Q: What does r²SCAN give for lead tin telluride (PbSnTe2) (P2/m)?
A: The ρ_calc is 7.165 g/cm^3 and the mean distance to the closest neighbouring atom is 3.228 Å.

Task: estimate the r²SCAN result for Nb3W5 (Im-3m) (-3.6% biaxial strain in the (001) plane).
Answer: ρ_calc 15.64 g/cm^3, mean distance to the closest neighbouring atom 2.747 Å, minimum first-shell distance around W 2.747 Å, distance from tungsten to the furthest atom in its first coordination sphere 2.747 Å and ε_⊥ (normal to the (001) plane) 3.365 %

Task: estimate the GGA-PBEsol result for Ba2CuFeO3S (P4/nmm).
Answer: ρ_calc 6.174 g/cm^3, mean distance to the closest neighbouring atom 2.241 Å, lattice constant a 3.954 Å, cell parameter along the c axis 16.32 Å and mean first-shell distance at the Ba site 2.752 Å

Task: estimate the GGA-PBEsol result for ScFeSb (P63mc).
Answer: ρ_calc 6.959 g/cm^3, mean distance to the closest neighbouring atom 2.632 Å, lattice constant a 4.328 Å, cell parameter along the c axis 6.547 Å and average nearest-neighbor distance at the 14-coordinate Sc site 3.040 Å

Task: estimate the HSE result for MgZnS2 (P1) (P1 order).
Answer: ρ_calc 3.003 g/cm^3, mean distance to the closest neighbouring atom 2.375 Å, lattice constant a 6.786 Å, lattice constant b 7.833 Å and cell parameter along the c axis 7.834 Å

Task: estimate the r²SCAN result for intermetallic ScCo2Ga4 (R-3m).
Answer: ρ_calc 7.229 g/cm^3, mean distance to the closest neighbouring atom 2.464 Å, lattice constant a 4.155 Å, cell parameter along the c axis 20.36 Å and average nearest-neighbor distance at the 11-coordinate Co site 2.658 Å

Q: What does HSE give for hexagonal calcium hydride (initial space group Cmcm)?
A: The ρ_calc is 2.081 g/cm^3, the mean distance to the closest neighbouring atom is 2.323 Å, the lattice constant a is 3.808 Å, the cell parameter along the c axis is 5.349 Å and the shortest interatomic distance involving Ca is 2.199 Å.
Experiment gives CaH2 (orthorhombic, Pnma) a density of 1.9 g/cm³ (calculated from unit cell).

Q: What does r²SCAN give for intermetallic Ta2CuCo3Ni2 (Cmmm)?
A: The ρ_calc is 12.47 g/cm^3, the mean distance to the closest neighbouring atom is 2.511 Å, the lattice constant a is 7.098 Å, the lattice constant b is 7.198 Å, the cell parameter along the c axis is 3.750 Å and the average nearest-neighbor distance at the 12-coordinate Cu site is 2.581 Å.